Computed values

[PET-OMat-S (machine-learned potential)] SrMg2Cd2 in I4/mmm: formation energy = -0.22 eV/atom
[PET-OMAD-S (machine-learned potential)] CrHfN in P4/nmm, -1% axial strain in the [001] direction: volume = 11.5 Å³/atom